Calculated properties

[B3PW91] monoclinic MgCd2ZnSSe3 [Pm]: cell volume per atom = 26.0 Å^3/atom
[EAM (force field)] cubic MgZrFe4 [F-43m]: polycrystalline longitudinal elastic wave velocity vl = 6.727 km s⁻¹, polycrystalline shear wave velocity = 3.627 km s⁻¹, Debye temperature from elastic constants = 499.9 K